DFT results

Task: estimate the r²SCAN result for neutral Cu on the Zr site (Cu(Zr)) (16-fold site) in monoclinic Cu3Zr (space group C2/m, no. 12) (36-atom cell).
Answer: density of states N(E) averaged over approximately EF ± 0.4 eV 0.750 states/eV per atom

Task: estimate the DFT-LDA result for a neutral vacant vanadium site (Va(V)) (site 1 of 2) in hexagonal V4C2PS (space group P-6m2, no. 187) (32-atom cell).
Answer: density of states N(E) averaged over approximately EF ± 0.4 eV 0.550 states/eV per atom

Q: What does GGA-PBEsol give for a neutral Hf vacancy (6-fold site) in Hf3Co3Ga (space group Cmcm) (42-atom cell)?
A: The density of states N(E) averaged over approximately EF ± 0.4 eV is 0.829 states/eV per atom.

Task: estimate the DFT-LDA result for a neutral vacant Sc site (Va(Sc)) (14-fold site) in tetragonal Pt2RuSc3 (space group P4/mmm, no. 123) (24-atom cell) (remark: doubtful).
Answer: density of states N(E) averaged over approximately EF ± 0.4 eV 0.400 states/eV per atom

Task: estimate the r²SCAN+rVV10 result for Hf substituting for Ti in TiClI2 (space group Ama2) (1 in 8) (remark: doubtful: the cells may differ in a second way, such as a distortion that only some of them made, so their differences needn't come from the stated change).
Answer: density of states N(E) averaged over approximately EF ± 0.4 eV 0.414 states/eV per atom, degree of spin polarisation around EF 60.46 % and largest local magnetic moment (spin contribution) 1.013 μB

Q: What does HSE give for Re substituting for Sc in rock-salt ScSe (space group Fm-3m) (12.5% Re)?
A: The density of states N(E) averaged over approximately EF ± 0.4 eV is 0.317 states/eV per atom.

Task: estimate the optB86b-vdW result for LaPt3B (space group P4mm).
Answer: density of states N(E) averaged over approximately EF ± 0.4 eV 0.189 states/eV per atom

Task: estimate the r²SCAN result for a neutral native Mo interstitial (Mo(i)) in rhombohedral MoSiC2 (space group R3m, no. 160) (32-atom cell).
Answer: density of states N(E) averaged over approximately EF ± 0.4 eV 0.279 states/eV per atom

Task: estimate the r²SCAN+D3(BJ) result for a neutral vacant Ta site (Va(Ta)) in orthorhombic VWTa2S8 (space group Imm2, no. 44) (24-atom cell).
Answer: density of states N(E) averaged over approximately EF ± 0.4 eV 0.475 states/eV per atom

Task: estimate the r²SCAN+SOC result for a neutral vacant Pt site (Va(Pt)) (site 2 of 2) in monoclinic Al4Cu3Pt2 (space group P2/m, no. 10) (36-atom cell).
Answer: density of states N(E) averaged over approximately EF ± 0.4 eV 0.338 states/eV per atom

Q: What does HSE give for a neutral native O interstitial (O(i)) in orthorhombic FeRuSr4O8 (space group Cmmm, no. 65) (28-atom cell)?
A: The density of states N(E) averaged over approximately EF ± 0.4 eV is 0.005 states/eV per atom, the net μ_spin per cell is 16 μB and the largest local magnetic moment (spin contribution) is 4.097 μB.

Task: estimate the r²SCAN result for Cl substituting for C (next to 4 Nb and 1 Ta) in TaNbC2 (space group P-3m1) (1 in 16).
Answer: density of states N(E) averaged over approximately EF ± 0.4 eV 0.363 states/eV per atom

Q: What does BEEF-vdW give for an As dopant on a Si site (As(Si)) (site 1 of 2) in orthorhombic Ti2Si3 (space group Fmmm, no. 69) (1 in 18)?
A: The density of states N(E) averaged over approximately EF ± 0.4 eV is 0.398 states/eV per atom.

Task: estimate the DFT-LDA result for hexagonal In3Sc10Te3 (space group P-62m, no. 189).
Answer: density of states N(E) averaged over approximately EF ± 0.4 eV 0.896 states/eV per atom

Q: What does GGA-PBEsol give for neutral C in an interstitial position (C(i)) in tetragonal Ti2HfGe2 (space group P4/mbm, no. 127) (30-atom cell)?
A: The density of states N(E) averaged over approximately EF ± 0.4 eV is 0.631 states/eV per atom.

Q: What does GGA-PBEsol give for La substituting for W in WAl12 (space group Im-3) (1 in 4)?
A: The density of states N(E) averaged over approximately EF ± 0.4 eV is 0.410 states/eV per atom.